Q: What does LDA give for the Co-Ni-Cu compound CoNiCu (P3m1) ((10-10) in-plane biaxial strain of +1.5%)?
A: The density of states within about 0.2 eV of the Fermi energy is 1.062 states/eV per atom, the average v_F is 2.959 10⁵ m/s, the spin polarization P close to the Fermi level is -64.07 %, the maximum site-projected spin moment is 1.461 μ_B, the E_strain is 5.539 meV/atom and the mean in-plane stress σ_∥ (positive = tensile) is 5.580 GPa.

Task: estimate the GGA-PBE result for CoNbO4 (Cmmm).
Answer: density of states within about 0.2 eV of the Fermi energy 0.346 states/eV per atom